Calculated properties

[DFT (LDA)] indium nitride, (0001)-plane biaxial strain: +1.6%: out-of-plane strain ε⊥ for the (0001) orientation = -1.332 %
[DFT-PBE] trigonal NbMoN₂ in P3̄m1, No. 164, (0001)-plane biaxial strain: -0.8%: out-of-plane strain ε⊥ for the (0001) orientation = 0.381 %